PBEsol predicts that MgMn4O8 (R-3m) (spins alternating (11-20) planes) (remark: doubtful) has a density of states within about 0.4 eV of the Fermi level of 0.397 states/eV per atom and a spin polarisation near the Fermi level of 37.59 %. r2SCAN gives monoclinic YScTa2O8 (Cm, monoclinic) (with the lattice vectors of LaScTa2O8) a calculated band gap of 4.0 eV. rev-vdW-DF2 predicts that orthorhombic AlB3As4 (Imm2, orthorhombic) (under 3 GPa pressure) has a calculated band gap of 0.0 eV. SevenNet-0+D3(BJ) (machine-learned potential) gives LiAgAu2I8 (P-1) a volume of 32 Å³ per atom. PBE+D3 predicts that monoclinic SiO2 (C2/c, monoclinic) ((001)-plane biaxial strain: -2.25%) (remark: doubtful) has a hole mass (harmonic mean over directions) of 5.069 m_e. PBE gives rhombohedral Mg2SnSiO6 (R3, rhombohedral) a density of 4.695 g/cm³, a mean distance to the nearest neighbour of 1.897 Å, a lattice constant a of 5.086 Å, a lattice constant c of 13.80 Å and a mean distance from the Sn site to its 6 nearest neighbours of 2.087 Å. MACE-MPA-0 (machine-learned potential) predicts that tetragonal FeCo4 (I4/mmm, tetragonal) (uniaxial strain ε = +2% along [100]) has a volume of 11 Å³ per atom. PET-OMat-S (machine-learned potential) gives orthorhombic LiCo2O4 (Imma, orthorhombic) a volume of 9 Å³ per atom. PBEsol+D3(BJ) gives hexagonal LiC (P-6m2, hexagonal) a density of states within about 0.2 eV of the Fermi level of 0.334 states/eV per atom. PBE+U predicts that tetragonal CoF2 (P4_2/mnm, tetragonal) ((001)-plane biaxial strain: -1.5%) has a net moment of 0.0 μB per atom. BLYP gives monoclinic SiGe (Pm, monoclinic) a calculated band gap of 0.4 eV. In experiments on Si0.5Ge0.5 (alloy, amorphous), the optical gap is 1.43 eV (film, hydrogenated a-Si,Ge:H, about 50 at.% Ge, magnetron sputtered, Tauc plot). r2SCAN gives WC-type HfS a volume of 17 Å³ per atom. r2SCAN predicts that Cu2Al3 (P-3m1) has a lowest optical phonon at the zone centre (negative if imaginary) of 129.9 cm⁻¹. PET-OMat-S (machine-learned potential) predicts that cubic MnCoNi2 (F-43m, cubic) has an energy of formation of 0.1 eV per atom. PBEsol gives tetragonal perovskite PbTiO3 (uniaxial strain ε = +3% along [001]) a calculated band gap of 1.7 eV. PET-OMAD-S (machine-learned potential) gives hexagonal WMoRu6 (P-6m2, hexagonal) (uniaxial strain ε = -1% along [0001]) a volume of 14 Å³ per atom. PBEsol predicts that Li2O (Pn-3m) has a lowest optical phonon at the zone centre (negative if imaginary) of -86.95 cm⁻¹. PBEsol gives 1T-Li2MnO2 a largest spin moment on one atom of 4.419 μB. PBEsol predicts that Al2NP (P3m1) has a bulk modulus of 117 GPa. PBEsol gives trigonal YLuO3 (P3m1, trigonal) a lowest optical phonon at the zone centre (negative if imaginary) of 122.8 cm⁻¹, a mean electronic relative permittivity of 4.440, a long-wavelength refractive index (mean over directions) of 2.107 and a birefringence (extraordinary less ordinary index) of -0.036. PBEsol gives trigonal Ga2AlAs3 (P3m1, trigonal) a volume of 23 Å³ per atom. r2SCAN gives tetragonal LaTiO2Se (P4/mmm, tetragonal) (with the lattice vectors of LaTiO2S) a density of states within about 0.2 eV of the Fermi level of 0.353 states/eV per atom. HSE06@PBE predicts that tetragonal ZrSi4GeN8 (I-4, tetragonal) ((001)-plane biaxial strain: +1.6%) has a calculated smallest direct gap of 3.563 eV. PBE gives orthorhombic MnTe (Cmcm, orthorhombic) (uniaxial strain ε = -3% along [010]) a density of states within about 0.4 eV of the Fermi level of 0.676 states/eV per atom and a largest spin moment on one atom of 3.590 μB. Experimentally, unstrained MnTe (NiAs type, P63/mmc) has an ordered moment of 5 μB (for Mn).